Computed values

fluorite-type SiO₂ by TPSS (remark: doubtful: it includes the strain energy of another functional's geometry) -> ΔE vs. anatase 1027 meV atom⁻¹